Computed values

formula  system  theory  remark  kinetic energy left in the outward centre-of-mass motion of MgF₂ once free of the surface, estimated for a recoil of 11.25 eV [eV]  kinetic energy left in the outward centre-of-mass motion of MgF₂ once free of the surface, estimated for a recoil of 11.66 eV [eV]  kinetic energy left in the outward centre-of-mass motion of MgF₂ once free of the surface, estimated for a recoil of 12.53 eV [eV]  kinetic energy left in the outward centre-of-mass motion of MgF₂ once free of the surface, estimated for a recoil of 20.89 eV [eV]  kinetic energy left in the outward centre-of-mass motion of MgF₂ once free of the surface, estimated for a recoil of 26.08 eV [eV]
initially bare MgO(100), then modified (O replaced by 2 F: 8.5 per nm²)  recoil ejection of MgF4 from the surface, kick along the outward normal to the group MgF4 as a whole with ligands that it shared with its neighbours, which has 1 Mg-O and 6 F-Mg bonds to the surface and whose Mg is outermost, 1.41 nm² cell at 0 K  r2SCAN molecular dynamics  not checked against measurements  0.31  0.64  0.91  4.98  6.40